We ran PET-OMAD-S+D3(BJ) (machine-learned potential) on LiBa2AgBi2 [P-6m2] and found that its compression modulus is 38 GPa.
We ran PET-OMat-S (machine-learned potential) on SnCoMnTi [F-43m] and found that its compression modulus is 161 GPa.
We ran PET-OMat-S (machine-learned potential) on Sn2GeSi [P3m1] and found that its compression modulus is 47 GPa.
When SrZrF6 (strontium hexafluorozirconate) [Fm-3m] is calculated with PBEsol, the compression modulus is 51 GPa.
When PdMoTa2 [Fm-3m] is calculated with PBEsol, the compression modulus is 235 GPa.
We ran HSE06 on AuRuNb6 [Pm-3] and found that its compression modulus is 220 GPa.
We ran rVV10 on SnGeSc2S5 [R3m] and found that its compression modulus is 31 GPa.
We ran PET-MAD-S 1.6 (machine-learned potential) on HfZn2O4 [Imma] and found that its compression modulus is 159 GPa.